DFT results

When ordered CuTa₀.₅Nb₀.₅O₃ in C2/m, monoclinic is calculated with r2SCAN+U, the calculated smallest valence-to-conduction band separation at the same k-point is 2.00 eV.

When monoclinic dicopper selenide in P2$_{1}$/c (wavelength: 980, thickness: 1500, diameter: 20, bias: 2, gap: HSE06, bands: hse06) is calculated with HSE06, with r2SCAN's spin-orbit correction, the calculated photodiode E$_{g}$ is 0.72 eV.